First-principles data

When MoO2Cl2(ads) → MoOCl2(ads) + O(ads) on Si-terminated Mo3Si(110), N(CH3)2-precovered at 3.7 nm⁻² (1.35 nm² surface supercell) is calculated with RPBE//rev-vdW-DF2 (remark: the layer rearranges into a higher form than its reference, and a lower one may exist; the search may have missed a lower arrangement of the layer), the energy of the activated complex relative to the reactant in the gas phase is 1.03 eV and the transition-state energy relative to that on the clean surface, both referenced to the gas phase is 1.45 eV.

When an antiparallel bilayer of MgCl2 on SnS2 with its upper layer shifted 5/12 of the cell's long diagonal from AbC CbA stacking (sites lettered from the bottom, anions upper-case, strained to a shared lattice, AbC AcB at 1/3) is calculated with r²SCAN+rVV10 (remark: not checked against measurements), the total energy minus that of the AbC AcB-stacked structure is 6.42 meV per unit cell, the vertical distance between the nearest atomic planes of adjacent layers is 3.206 Å and the change in electrostatic potential from the bottom vacuum to the top vacuum is 76.4 mV.

We ran DD-r²SCAN + one-dimensional multiphonon theory with HSE06 coupling on the (Ti_In + V_In) complex in bixbyite In2O3 (first In site 6-coordinate by O, mean 2.18 Å, second In site 6-coordinate by O, mean 2.19 Å, spin-only moments 1 μB (charge +1) and 0 μB (charge 0)) (remark: one charge is never the lowest (negative U); the host also self-traps holes; from an extrapolated curve; such values missed their lab check badly, and real capture can be far faster) and found that its direct MPE hole capture cross section at 300 K (initial charge 0) is 8.5e-17 cm².

When chd* → cyclo[CH2CHCHCHCHCH]* + H* over iridium (111) precovered with 6.8 chlorine atoms per nm² (1.03 nm² cell, chd: 1,3-cyclohexadiene) is calculated with harmonic transition-state theory on optB88-vdW//rev-vdW-DF2 (remark: the same calculation in rev-vdW-DF2 missed its lab check on clean surfaces' barriers; the barrier may be too high, as the path starts above the reactants' lowest state; the layer rearranges into a higher form than its reference, and a lower one may exist; any barrier to entering the layer is left out; may be too fast, as any rise to the separated fragments isn't counted), the base-10 logarithm of the reaction probability per incident gas molecule at 300 °C, if not blocked by the layer is -1.5.

We ran LAK on r²SCAN geometries on an O atom (bonded to 3 In and 1 Zn at 2.07 to 2.23 Å) in amorphous In-Zn-O with In:Zn = 5:1 (non-defective cell, melt-quench realization 4) (remark: such values missed their lab check; a learned potential made the glass) and found that its ¹⁷O quadrupolar coupling constant C_Q is 1.10 MHz.

When a Zn atom (neighbours O at 1.89, 1.95 and 1.99 Å; H at 1.76 Å; nearest metal Zn at 2.77 Å; 1.76 Å from the defect) at an O vacancy with one H 3.6 Å away (charge -1; as H on metal; the missing O was bonded to 2 In and 1 Zn; the metals nearest to the vacant site are In at 1.6 Å, In at 2.1 Å, In at 2.2 Å, Zn at 2.6 Å and Zn at 3.1 Å) in amorphous oxide with a metal composition of In:Ga:Zn = 3:1:1 is calculated with LAK ΔSCF on r²SCAN geometries (remark: not checked against measurements; a learned potential made the glass; it may ionize in a larger cell; metals trap two of the electrons, and in HSE06 such forms are almost never as stable as charge +1; without the cell's charged background, about 0.2 eV higher per unit of positive charge), the E_B(Zn 2p) − ⟨E_B(Zn 2p, defect-free film)⟩ is 0.86 eV.

When an H atom (neighbours Ga at 1.61 Å (which has 3 O), Zn at 1.76 Å (3 O); nearest O at 2.76 and 2.80 Å) at an O vacancy holding two H (charge 0; as two H on metals; the missing O was bonded to 1 Ga and 3 Zn; nearest metals Ga at 1.6 Å, Zn at 2.1 Å, Zn at 2.2 Å, Zn at 2.7 Å and Zn at 3.4 Å) in amorphous In-Ga-Zn oxide (In:Ga:Zn = 1:3:6) is calculated with LAK on r²SCAN geometries (remark: such values missed their lab check, which had only other elements; a learned potential made the glass), the ²H C_Q is 0.078 MHz and the quadrupolar asymmetry parameter η_Q is 0.30.

When an O atom (bonded to 3 In and 1 Zn; 2.50 Å from the defect) at an O vacancy holding one H (charge +1; as H on metal; the missing O was bonded to 4 In; nearest metals In at 2.0 Å, In at 2.2 Å, In at 2.2 Å, In at 2.3 Å and Ga at 3.3 Å) in amorphous oxide with a metal composition of In:Ga:Zn = 3:2:1 is calculated with LAK on r²SCAN geometries (remark: such values missed their lab check; a learned potential made the glass), the ¹⁷O quadrupolar coupling constant C_Q is 3.84 MHz.

We ran r²SCAN+rVV10 on a Si dangling bond (backed by three Si, a centre of the Pb family) near the interface of SiO2 on (001)-oriented Si (structure model 2) (1.2 Å into the Si from interface 2, total charge 0, reaction: Si-H + NH3 → Si-NH2 + H2) (remark: one path at one site in one model; the bonds that change differ from those named; not checked against measurements) and found that its forward energy barrier is 1.99 eV.

We ran r²SCAN on Be (P63/mmc) (in tension along [2-1-10], other stresses relaxed) and found that its spacing of the Be-Be neighbours stretched most by the load at 12.5% strain in tension is 2.546 Å, its spacing of the Be-Be neighbours stretched most by the load at 13.8% strain in tension is 2.574 Å and its spacing of the Be-Be neighbours stretched most by the load at 14.4% strain in tension is 2.588 Å.

When the removal of one surface atom as NH3(g) on restructured clean β-Si3N4(0001) after a surface uptake of 6.0 HF nm⁻² (surface unit cell of 1.50 nm²) is calculated with r²SCAN+rVV10 (remark: not checked against measurements; a rebuilt layer, which a real surface needn't reach; an upper bound), the energy cost of removal at the easiest site found, with any ligands abstracted from the surface is 6.07 eV.

We ran rev-vdW-DF2 on an ordered monolayer of the phosphonic acid C6H6F9O3P (R-PO(OH)2 → RPO3H* + ½ H2, R = 1H,1H,2H,2H-perfluorohexyl) on clean Ta(110) (remark: not checked against measurements; a small difference, which magnifies errors) and found that its differential reaction energy per molecule from 2.61 to 3.26 molecules/nm² (negative = favorable) is -3.4 eV and its differential reaction energy per molecule from 3.26 to 3.72 molecules/nm² (negative = favorable) is -3.1 eV.

When one He atom in a-SiOₓ (x = 1.75, Si40O70 model) (min.-energy site, 1 cell, d(center–nearest atom) = 3.08 Å in pristine glass, min. contact d(He···O) = 3.10 Å) is calculated with r²SCAN on r²SCAN+rVV10 geometries (remark: not checked against measurements; the glass is a bond-switching model), the energy of solution from the gas phase (negative if energetically favourable) is -0.01 eV.

We ran r²SCAN+rVV10//rev-vdW-DF2 on H adatom on F-precovered (5.1 per nm²), Si-terminated PtSi(011) (axes b < a < c) (1.58 nm² surface supercell) (remark: the same calculation in rev-vdW-DF2 missed its lab check on clean surfaces) and found that its formation energy relative to H2(g) is 0.03 eV and its adsorption energy difference from the bare surface (positive if weaker) is 0.85 eV.

We ran DD-r²SCAN on Sb on Si's site next to interstitial Si in diamond cubic Si (Fd-3m) (net spin 1 μB at charge 0 and 0 μB at charge -1) (remark: it has rearranged away from the named sites; such values missed their lab check) and found that its vertical transition energy for radiative electron capture, initial charge state 0 is 0.30 eV, its vertical photoionization energy for electron emission from charge state -1 is 0.38 eV, its vertical transition energy for radiative hole capture, initial charge state -1 is 0.77 eV and its vertical photoionization energy for hole emission from charge state 0 is 0.85 eV.

We ran HSE on the (La_Al + V_O) complex in α-Al2O3 (R-3c, #167) (total magnetization (μB): 0 for q = +2, 1 for q = +1, metastable minimum for q = +2) (remark: such values missed their lab check) and found that its free-to-bound emission linewidth at 0 K (electron capture in charge state +2) is 0.68 eV and its full width at half maximum of the emission band at 0 K for hole capture at charge +1 is 0.68 eV.

When an In atom (bonded to 5 O at 2.04 to 2.20 Å) in amorphous In-Ga oxide (In:Ga = 3:1) (defect-free, quenched sample 6) is calculated with LAK on r²SCAN geometries (remark: such values missed their lab check, which had only other elements; a learned potential made the glass), the indium-115 quadrupolar coupling C_Q is 280 MHz.

We ran ωB97M-V/SMD//B3LYP-D4 on the 2nd intermediate in W-O cleavage with HF2⁻(aq) as the etching species and the WO2(OH)-OWO2OH cluster standing in for WO3 (6 further explicit waters, etchant at 1 mol/L, a path on which the metal first binds the new group; at this point: with the bond whole and a new group other than water on the metal) and found that its Wiberg bond order between the central W and the leaving O is 0.79, its central W atomic charge (IAO) is 2.13 e and its charge of the departing O atom in the intrinsic atomic orbital basis is -0.82 e.

We ran r²SCAN on an extra K atom in amorphous CaMgSi2O6 (charge 0, mean over cells) (remark: not checked against measurements; a learned potential made the glass; charge or spin leaves the guest in some cells; a lower path may be missing) and found that its effective migration barrier over 10 Å, measured from the lowest site is 2.11 eV.

When the surface reaction CH3OH_ads → CH2OH_ads + H_ads on Ru(0001) with 9.8 × 10¹⁴ cm⁻² of preadsorbed CO (1.02 nm² surface supercell) is calculated with harmonic transition-state theory on RPBE//rev-vdW-DF2 (remark: any barrier to entering the layer is left out), the base-10 logarithm of the reaction probability per incident gas molecule at 300 °C, if not blocked by the layer is -16.9.

We ran HSE on interstitial hydrogen near the interface between Al2O3 and Ge(001) (6.8 Å into the Ge from interface 2, the lower (001) face of Ge against Al2O3, bonded to 2 Ge at charge +1, bonded to 1 Ge at charge -1, Fermi level at the VBM of Ge, against H2 molecules) (remark: one site in one model; not converged with the cell's size; not checked against measurements) and found that its defect formation energy in charge state 0 is 1.66 eV.

We ran HISS on an O vacancy with one H inside, in amorphous InMgO (cation ratio In:Mg = 5:1) (E_F at the CBM, chemical potentials referenced to ½O2 and ½H2) (remark: a learned potential made the glass; not checked against measurements) and found that its standard deviation of the site-dependent formation energy for the charge state q = +1 is 0.35 eV.

We ran optB88-vdW//rev-vdW-DF2 on the HI* dissociation step to H* + I* on IrAl(110), Al/Ir termination, 4.9 I per nm² precoverage (1.02 nm² surface supercell) (remark: not checked against measurements) and found that its ΔE_rxn (species adsorbed separately) is -1.04 eV.

We ran harmonic transition-state theory on r²SCAN+rVV10//rev-vdW-DF2 on AlHCl* dissociating to AlH* + Cl* on Al/Cu-terminated θ-CuAl2(101) (remark: the same calculation in rev-vdW-DF2 missed its lab check on barriers) and found that its log10 k_fwd (s⁻¹) at 200 °C is 9.1, its log10 k_fwd (s⁻¹) at 300 °C is 9.7, its log10 k_fwd (s⁻¹) at 400 °C is 10.1 and its log10 of the reverse rate constant in s⁻¹ at 300 °C, per site at unit coverages is 9.2.

We ran rev-vdW-DF2 on SiH2I2 on bare TiN(111) (Ti termination) (coverage 1.08 per nm², reacted: split into SiH (on Ti), H (on Ti) and 2 × I (on Ti), 1 Si-H and 2 I-Si bonds opened) (remark: the same calculation in r2SCAN+rVV10 missed its lab check) and found that its ΔE_ads, reactive, from the gas phase (exothermic < 0) is -8.05 eV.

When a shorted capacitor of polar (Pca21) Hf0.5Zr0.5O2 (001) between Mo(110) electrodes (8 cation planes thick, ordered alloy, bcc Mo strained to fit the film, single domain, polarization counted from cubic fluorite, with Sn in place of all the outermost cations at its top interface, polarized away from the top interface) is calculated with r²SCAN+rVV10 (remark: not checked against measurements), the average out-of-plane polar off-centering of cations relative to anions in the bulk is 0.29 Å.

We ran DD-PBE0 on HSE06 geometries on the (S_Ge + V_Ge) complex in diamond-cubic Ge (Fd-3m, #227) (at the measured lattice, charge -1, spin 1/2, about Cs symmetry, nucleus: Ge with 4 Ge at 2.45 to 2.49 Å, 4.33 Å from the atom with the most spin, mean of 2 alike) (remark: probably depends on the cell's size; sensitive to the k-mesh) and found that its spin density integrated over the atom's Voronoi cell is 0.034 electrons.

We ran r²SCAN+rVV10 on rutile TiO2 with 2 Y_Ti and 1 V_O per 8-f.u. cell (most energetically favorable configuration examined, (101) film epitaxially constrained to the SnO2 lattice, symmetry P1) (remark: not checked against measurements; the film keeps a shear from its dopants' order) and found that its basal-parameter misfit strain imposed on the film plane (+ tensile, − compressive) is 0.20 % and its imposed in-plane lattice strain via the c-axis length (+ = tensile) is 2.05 %.

When an F atom (bonded to N, and to Hf of the surface) of intact adsorbed NF3 on clean (001) face of HfO2 in the monoclinic phase (adsorbate coverage of 0.95 per nm²) is calculated with r²SCAN ΔSCF on r²SCAN+rVV10 geometries (remark: not checked against measurements; the surface is metastable, as it has a lower form; at best metastable, as a reacted form is lower; less sure, as electrons probably drifted into a level that the hole pulls down), the F 1s core-electron binding energy shift (ΔCEBE) relative to F bound to N in an isolated NF3 molecule is -1.78 eV and the F 1s core-level shift minus its initial-state part, relative to F bonded to N in gas-phase NF3 is -2.64 eV.

When the •Ga≡N3 defect near the interface of SiO2 on polar-face Al0.25Ga0.75N (0.6 Å into the Al0.25Ga0.75N from interface 1, the metal face, (0001), of Al0.25Ga0.75N against SiO2, total charge 0, reaction: Ga-H → bare Ga + H on a nearby anion) is calculated with r²SCAN (remark: one path at one site in one model; the end is hardly a minimum; the products have a lower arrangement; not checked against measurements), the barrier height for the reverse reaction is 0.01 eV and the ΔE_rxn is 1.96 eV.

When a Zn atom (bonded to 4 O; 3.11 Å from the defect) at an O vacancy holding one H (charge +1; as H on metal; the missing O was bonded to 2 In and 2 Zn; nearest metals In at 1.9 Å, Zn at 2.0 Å, Zn at 2.2 Å, In at 3.0 Å and Ga at 3.0 Å) in amorphous oxide with a metal composition of In:Ga:Zn = 1:1:4 is calculated with LAK on r²SCAN geometries (remark: such values missed their lab check; a learned potential made the glass), the ⁶⁷Zn quadrupole coupling constant (C_Q) is 16.4 MHz.

We ran r²SCAN+rVV10 on the ligand transfer F* + Hhfac → hfac* + HF, which hands hfac to a top Li atom (originally bonded to 5 F) on LiF(100) surface (surface unit cell of 1.18 nm²) and found that its zero-point correction to the adsorption energy before reaction is 0 eV.